According to r²SCAN, the (100) surface of orthorhombic AgBi₅Nb₄O₁₈ (Pmc2₁, orthorhombic) (remark: may be polar) has a surface formation energy of 1.38 J/m2. According to r2SCAN+rVV10, the (101) surface of RuOsTe4 (P2/m) has a surface formation energy of 1.36 J/m2. At the r²SCAN level, the (10-12) surface of Hf2SbN (P63/mmc) shows a surface formation energy of 1.13 J/m2. At the r²SCAN level, the (01-18) surface of Ta2Fe3AlSb (R3m) (no spin) (remark: may be polar) shows a surface formation energy of 2.60 J/m2. According to r²SCAN, the (10-11) surface of Sc2Co3Ge (P63/mmc) has a surface formation energy of 1.95 J/m2. At the r²SCAN level, the (100) surface of tetragonal Ca₅Al₆V₄O₂₄ (I4₁22, tetragonal) shows a surface formation energy of 2.10 J/m2. At the r2SCAN+D4 level, the (01-18) surface of r-boron nitride (R3m, rhombohedral) (remark: may be polar) shows a surface formation energy of 3.19 J/m2. According to r²SCAN, the (010) surface of triclinic Cs₅Ge₃ (P1, triclinic) has a surface formation energy of 0.09 J/m2. According to r²SCAN, the (101) surface of tetragonal CsTaN₂ (I-42d, tetragonal) (remark: may be polar) has a surface formation energy of 1.36 J/m2. According to r²SCAN, the (10-1) surface of monoclinic TiVP₄ (Cm, monoclinic) has a surface formation energy of 1.11 J/m2. At the r²SCAN level, the (10-12) surface of Mg6PdTi5Br36 (P321) shows a surface formation energy of 0.11 J/m2. At the r2SCAN+U+rVV10 level, the (100) surface of VO2(OH) (P-1) shows a surface formation energy of 0.28 J/m2.